formula, space group, system, method, remark, result
trigonal silica, "P3_121, #152", "α-quartz structure, in biaxial tension in (0001), equal strains in the plane, free along its normal", PBEsol, "past the peak, where the crystal may have given way; past the first instability in r2SCAN", true stress averaged over the two in-plane directions at ε_biax = 40% 47.1 GPa
zinc-blende GeSi, F-43m, "P on Si's site, ordered model, charge +1, no free-carrier scattering", PBEsol (partly with r2SCAN force constants) + T-matrix and Boltzmann transport, "the same calculation in r2SCAN missed its lab check on dopants that give free carriers; the real, disordered material conducts heat much less well", defect concentration nd that lowers κL by 10% at room temperature 1.2e+20 per cm³
gaseous OsF5⁺, -, "triplet, cation of: osmium pentafluoride", r2SCAN-D4//ωB97X-D3(BJ), "the singlet is spin-contaminated, so the true gap is probably about twice this", singlet–triplet electronic energy gap (ES − ET) 0.30 eV
atomic H adsorbed on Ir(111) precovered with 6.8 CN per nm², -, 1.03 nm² cell, rev-vdW-DF2, "the layer rearranges into a higher form than its reference, and a lower one may exist; the search may have missed a lower arrangement of the layer", shortest H–Ir bond length between adsorbate and surface 1.60 Å
wurtzite Al0.75Sc0.25N containing 50 at.% gallium relative to total cations, -, "stress-free, one quasi-random Ga24Sc12Al12N48 cell, lowest unconstrained path found for polarization reversal in 48 formula units", r2SCAN+rVV10, not checked against measurements, ΔEsw (switching barrier) 90.2 meV per formula unit
β-gallium oxide, "C2/m, #12", "vacancy-N pair (VGa–NO), charge +3, at a 4-fold site of Ga and a 3-fold site of O, C1 but nearly Cs symmetry, local vibrational mode: the 3rd highest of 3, mostly of atoms other than the defect's N", r2SCAN, "its lab check passed, but had no case like this; the defect's name may not fit its relaxed structure", wave number within the harmonic approximation 918 1/cm; harmonic LVM frequency (defect nitrogen as ¹⁵N instead of ¹⁴N) 916 1/cm
reaction cyclo[CH(Si)CHCHCHCH]* → (Cp)* + Si* on Ru/Si-terminated CsCl-type RuSi(110), -, -, RPBE//rev-vdW-DF2, -, activation barrier relative to the adsorbed reactant 0.51 eV
aqueous cleavage of the Ti-N bond of Ti(NH2)3-NHTi(NH2)3 (a cluster model of a nitrogen-rich nitride of Ti) by water, -, "3 further explicit waters, in pure water, hydrolysis", LC-ωPBE-D3(BJ)/SMD//B3LYP-D4, "this method missed its lab check; the metal has fewer neighbors than in many solids, so may react far more easily than its film; the metal may hold too few waters; ωB97M-V's barriers on metals are below measured ones; forms with a further bridge, which can be much lower, were left out", "ΔG‡(25 °C, largest rise from reactants or any earlier minimum) 31.9 kJ/mol; log10(k_Eyring/s⁻¹) per bond at 25 °C in pure water 7.2"
Si segregant at the Ta-terminated Mo(110)/WC-type TaN(0001) coincidence interface, -, "one solute atom per 1.05 nm², matched at 15:14 surface cells, rotated by 0.4°, TaN strained by 1.4% and -0.7%", PBEsol, "not checked against measurements; an idealized interface, with no sites tried inside the TaN", "lowest segregation energy, referenced to a substitutional site in bulk Mo (negative values favour segregation) -0.35 eV"
"tetragonal ZrO2:In,Nb (P42/nmc, 3.12% In and 3.12% Nb relative to all cations)", -, "stress-free, one quasi-random Zr30InNbO64 cell", HSE06, not checked against measurements, one third of the trace of the optical dielectric tensor 4.74
the gas-phase dissociative ionization e⁻ + Cu(acac)(NCMe) → Cu(acac)⁺ + MeCN + 2 e⁻, -, "NCMe: acetonitrile, acac: acetylacetonato", ωB97M-V//ωB97X-D3(BJ), not checked against measurements; the double hybrid and the other functionals disagree, thermodynamic energy threshold E_thr at 0 K 8.83 eV
clean (0001) face of Al2O3 in the alpha phase, -, "surface Al atom (bonded to 3 O, and to C of the adsorbate; 0.5 Å above the adsorbate-free surface's top heavy atom) beside reacted ZrCp(NMe2)3 (split into C6H18N3Zr (on Al and O) and C5H5 (on Al)), coverage 0.73 per nm²", r2SCAN ΔSCF on r2SCAN+rVV10 geometries, "its lab check passed, but had no case like this; its calibration, in a metal, may not carry over; other products may be lower", "Al 2p3/2 binding energy (referenced to the vacuum level of the adsorbate-free surface, calibrated to one measured line) 77.44 eV"